## ordered InAs0.25P0.75 (P-43m, no. 215), Ge substitutional on P, ordered alloy
G0W0@r²SCAN + r²SCAN+rVV10 relaxation energies results
remark: not converged with the cell's size; not checked against measurements
trap level E_t − E_v (-/0): 0.18 eV

## ZrO2 (Pca2₁) doped with Ti at 6.25% of the cation sublattice, (111)-oriented film at +3% epitaxial strain, biaxial, one Zr30Ti2O64 special quasirandom structure, uniform switching in which polar layers become spacers and vice versa
HSE06 on r²SCAN+rVV10 geometries results
remark: not checked against measurements; the polar phase is strongly distorted; may be too low, as this method's own top may lie elsewhere; another path to the same state is lower
polarization switching barrier: 4.4 meV per formula unit

## antipolar orthorhombic Hf0.5Zr0.5O2 (Pbca) with 3.12 cat.% La, 3.12 cat.% Sc and charge-compensating oxygen vacancies (1.56% of O sites), σ = 0, single SQS configuration, Hf15Zr15LaScO63
LDA results
remark: not checked against measurements
shortest axis of the pseudocubic unit cell: 4.974 Å
intermediate pseudocubic lattice parameter: 5.040 Å
pseudocubic long-axis length: 5.202 Å

## the gas-phase dissociation AlOF2 → AlOF + F
B2GP-PLYP-D3(BJ)//ωB97X-D3(BJ) results
remark: not checked against measurements
BDE(0 K): 4.85 eV

## wurtzite-structure AlN containing 4.17 at.% magnesium and 4.17 at.% titanium relative to total cations, σ = 0, single SQS configuration, Al44Mg2Ti2N48
r²SCAN results
remark: the same calculation in r2SCAN+rVV10 missed its lab check
electronic dielectric constant in the basal plane: 4.35
extraordinary component of the high-frequency dielectric tensor, E ∥ c: 4.58

## gaseous AlMe2(CH2SiMe3)⁻, doublet, anion of: dimethyl(trimethylsilylmethyl)aluminium
ωB97X-D3(BJ) results
remark: the ion is at best metastable
ZPE: 5.661 eV

## argon–copper neutral-atom pair in isolation, zero of energy at infinitely separated atoms, lowest electronic state obtained
scalar-relativistic Hartree-Fock results
remark: not checked against measurements
V(r = 0.2 Å): 9827.1 eV
V(r = 0.25 Å): 6103.9 eV
V(r = 0.3 Å): 3930.2 eV
V(r = 0.35 Å): 2637.8 eV
V(r = 0.4 Å): 1849.5 eV
V(r = 0.45 Å): 1348.8 eV

## gaseous GaMe(AsH3), name: (arsine)(methyl)gallium
ωB97M-V//ωB97X-D3(BJ) results
carbon 2p content of the orbital vacated by vertical electron removal: 31 %
gallium 4s content of the orbital vacated by vertical electron removal: 31 %
gallium 4p content of the orbital vacated by vertical electron removal: 26 %
hydrogen 1s content of the orbital vacated by vertical electron removal: 4 %
portion of the vertically ionised orbital falling outside the shells occupied in the free atoms: 5 %
root-mean-square orbital radius r_rms of the electron removed by vertical ionization: 1.9 Å

## reaction cyclo[C(CHCH)CCCHCH]* → cyclo[C(CH)CCCHCH]* + CH* on Si-terminated NiSi2(111)
optB88-vdW//rev-vdW-DF2 results
remark: the same calculation in rev-vdW-DF2 missed its lab check; the surface itself rearranges
reaction barrier measured from the adsorbed reactant: 1.81 eV

## clean Cu(111), Al atom (bonded to 2 C and Cl, and to 3 Cu of the surface) of intact adsorbed AlMe2Cl, at a coverage of 1.14/nm²
RPBE ΔSCF on r²SCAN+rVV10 geometries results
remark: its lab check passed, but had no case like this; its calibration, in a metal, may not carry over
E_B(Al 2p3/2) (E_F = 0, calibrated to one experimental line): 72.61 eV

## three-coordinated Si dangling-bond site (all three neighbours Si) near the interface of La-doped HfO2/SiO2 on a Si(001) substrate, 0.7 Å deep in Si, interface 1, top SiO2/Si(001) interface
HSE06 results
remark: one site in one model; shallow levels aren't counted
stable charge state at the Si VBM: 1 e
defect charge state with the Fermi level at the Si conduction band edge: -1 e

## surface reaction Ti(CH3)F3* + H* → TiF3* + CH4* on the Al-terminated Al3Ti(110) surface
rev-vdW-DF2 results
remark: this method puts whole depositions too far uphill
energy of reaction with all species adsorbed separately: 0.14 eV

## Ge substituting for Al at the 180° domain wall on (10-10) in wurtzite AlN, IDB* zigzag wall, q = +1, 185 Å² of wall per defect
r²SCAN+rVV10 results
shortest bond distance around Ge at the energetically preferred domain-wall site: 1.87 Å
net Bader charge of Ge at its preferred position at the wall: 2.08 e
shortest germanium bond in the energetically preferred domain: 1.87 Å
Q_B(Ge), lower-energy domain: 2.08 e

## boron at the coincidence-lattice interface of iridium (111) with the tantalum-terminated (0001) face of WC-type TaN, area per solute 1.02 nm², supercell with 16:13 surface cells, rotation angle 13.9°, in-plane strains in TaN of 2.7% and 2.7%
RPBE results
remark: not checked against measurements; an idealized interface, with no sites tried inside the TaN
E_seg,min (from a bulk Ir interstitial site, negative if bound): -0.90 eV

## PhSH adsorbed on bare Mo(110), molecular adsorbate, areal density 0.89 nm⁻²
vdW-DF2 results
remark: the same calculation in r2SCAN+rVV10 missed its lab check; at best metastable, as a reacted form is lower in r2SCAN+rVV10
adsorbate binding energy E_b (more negative = stronger binding): -1.23 eV

## AlH(CH3) adsorbed on Al-terminated θ-CuAl2(001) precovered with 15.7 Al per nm², periodic surface cell of 1.46 square nanometres
rev-vdW-DF2 results
d_min(Al_ads-Al_surf): 2.70 Å
d(H_ads–Al_surf), shortest: 1.72 Å
Al-C bond length of the adsorbed species: 1.98 Å
C-H bond length of the adsorbed species: 1.10 Å
Al-H bond length of the adsorbed species: 1.81 Å

## cobalt–lead neutral-atom pair in isolation, zero of energy at infinitely separated atoms, lowest electronic state obtained
scalar-relativistic r²SCAN results
remark: not checked against measurements
V(r = 0.8 Å): 481.3 eV
V(r = 0.9 Å): 297.5 eV

## H-terminated Si(001)-(2×1), reaction Ga(CH3)3(g) + H* → Ga(CH3)2* + CH4(g) (exchange with a surface group; the two bonds swap partners) at a surface Si atom, computational cell spanning 2.36 nm^2
r²SCAN+rVV10 results
remark: its k-points omit Γ, so the gap may be too wide
computed thin-slab band gap including surface states before the reaction: 1.98 eV
computed thin-slab band gap with surface states for the activated complex: 1.96 eV
computed E_gap (thin slab, incl. surface states, after reaction, any gas product removed): 1.97 eV

## one Mo atom on free-standing monolayer h-BN with a four-atom hole (one N and its three neighbours) whose 6 rim atoms each carry one H, where it lands
r²SCAN+rVV10 results
net atomic charge of Mo from Bader analysis: 0.09 e
Hirshfeld-partitioned spin magnetization on Mo: 5.62 μ_B
spin moment of the whole cell (N↑ − N↓): 6 μ_B
shortest Mo-B distance: 3.10 Å

## amorphous InGaZnO4 (cooled at 270 K/ps), O atom (bonded to 1 In and 3 Ga at 1.86 to 2.62 Å), defect-free, quenched sample 4
HSE06 on r²SCAN geometries results
remark: such values missed their lab check; a learned potential made the glass; the sign means little, as η is near 1
¹⁷O QCC (C_Q): -3.58 MHz

## Langmuir–Hinshelwood step H* + Sc(CH3CH(CH2)CH3)Cl2* → CH3CH(CH3)CH3* + ScCl2* on Al3Sc(111) (Al/Sc-terminated)
r²SCAN+rVV10//rev-vdW-DF2 results
remark: this method puts whole depositions too far uphill
energy of reaction with all species adsorbed separately: 0.04 eV

## a free-standing (001) film of 6 cation layers cut from tetragonal (P42/nmc) HfO2, indexed on a 3.6 × 3.6 × 5.2 Å cell, bare
r²SCAN on r²SCAN+rVV10 geometries results
remark: not checked against measurements
surface energy γ (mean of both faces): 1.49 J m⁻²
energy with respect to the bulk monoclinic (P21/c) phase: 540.4 meV per cation
relative energy of the parent bulk polymorph, referenced to bulk monoclinic P21/c: 147.5 meV per cation
magnitude of the vacuum-level offset between the two faces: 0.00 eV

## H interstitial in amorphous In-Ga-Zn-O (In:Ga:Zn = 4:2:3)
HSE06 + transition-state theory with r²SCAN prefactors results
remark: a learned potential made the glass; the activation energy is too high, to judge by measurements
σ(E_a) of the defect diffusivity across samples, q = +1, T = 100–400 °C: 0.17 eV

## niobium monoarsenide (NbAs) (I4_1md, no. 109), isolated [110] nanowire with a diameter of 0.61 nm, made, 8 atoms per unit cell, composition Nb4As4
r²SCAN results
remark: partly reconstructed from the ideal cut
average relaxation-induced bond strain with respect to the ideal as-cut geometry: 3.4 %
greatest width of the nanowire between atomic centres: 4.5 Å

## AlCl2* on Al/Ir-terminated IrAl(110)
rev-vdW-DF2 results
remark: this method missed its lab check
formation energy relative to Al(s), HCl(g) and H2(g): -4.07 eV

## amorphous Si3N4 with 4.3 NH2 and 4.3 NH per nm², full inhibitor layer of (3-aminopropyl)triethoxysilane (bound by APTES → SiC9H22NO3* + H*, opening a bond of the surface), 1.16 nm² cell, 1.7 molecules per nm²
r²SCAN+rVV10 results
remark: one patch of a glass that a learned potential made; sensitive to the site; the slab has a lower form; this layer may not form
mean d_N-Si at the adsorbate-surface interface: 1.72 Å
average Bader partial charge of the largest surface-bound fragment of a molecule: -0.82 e
μ_cell(inhibited) − μ_cell(uninhibited), positive for the positive end outward: 0.00 e Å

## tantalum(III) nitride (TaN) (P-6m2, no. 187), vacancy-mediated migration of Ag, substitutional on the N site, paired with a N vacancy, chemical potentials limited by the elemental phases or spontaneous vacancy formation, competing compounds neglected
PBEsol on r²SCAN geometries results
remark: the same calculation in r2SCAN missed its lab check; may not be converged with the cell's size; an upper bound; diffusion in real samples may be far faster
Ta-rich activation energy for diffusion via equilibrium vacancies: 4.88 eV
N-rich activation energy for diffusion via equilibrium vacancies: 7.55 eV

## Si-O scission by HF with HOAc (aqueous, SiO2 modeled as the cluster Si(OSiH3)3-OH), associative route in 1 M pre-associated etchant with 3 extra explicit solvent waters
ωB97M-V/SMD//B3LYP-D4 results
remark: this method missed its lab check; the change with temperature is unreliable
overall free-energy barrier ΔG‡ (80 °C, largest climb from the reactants or any earlier minimum): 65.5 kJ mol⁻¹
per-bond log10 TST rate (rate in s⁻¹) for 1 M preassociated etchant at T = 80 °C: 3.2

## the gas-phase reaction WHBr4 → WBr3 + HBr
transition-state theory on PBE0-D3(BJ) results
remark: not checked against measurements; the products need a change of spin
log10 of the high-pressure-limit rate constant in s⁻¹ at 200 °C: -6.9
log10 of the high-pressure-limit rate constant in s⁻¹ at 300 °C: -3.2
log10 of the high-pressure-limit rate constant in s⁻¹ at 400 °C: -0.6

## amorphous phase of In-Ga-Zn-O with 4:1:1 cation stoichiometry, O atom (bonded to 2 In, 1 Ga and 1 Zn; 2.80 Å from the defect) at an O vacancy holding one H (charge +1; as H on metal; the missing O was bonded to 2 In and 2 Ga; nearest metals Ga at 1.8 Å, Ga at 2.0 Å, In at 2.3 Å, In at 2.4 Å and Ga at 3.4 Å)
r²SCAN results
remark: not checked against measurements; a learned potential made the glass; without the cell's charged background, about 0.2 eV higher per unit of positive charge; with the core hole its sign may differ
initial-state chemical shift of the O 1s binding energy from its mean in the defect-free film: 0.30 eV
initial-state contribution to the O 1s binding energy shift, referenced to the same atom with no defect present: 0.13 eV

## scission of surface-bound CCHCHC into surface-bound CHCHC and a carbon adatom on Ru(0001)
optB88-vdW//rev-vdW-DF2 results
remark: the same calculation in rev-vdW-DF2 missed its lab check
reaction barrier measured from the adsorbed reactant: 1.33 eV

## polar o-ZrO2 with 3.12% of the cations replaced by Zn and 1.56% of the O sites left vacant as compensation, 0 GPa, Zr31ZnO63 quasirandom supercell, single configuration, single domain, 1-axis on the long axis, 3-axis on the polarization vector as defined from cubic fluorite
r²SCAN+rVV10 results
remark: not checked against measurements
elastic stiffness constant C11: 351 GPa
elastic stiffness constant C22: 370 GPa
elastic stiffness constant C33: 370 GPa
elastic stiffness constant C23: 123 GPa
elastic stiffness constant C13: 106 GPa
elastic stiffness constant C12: 136 GPa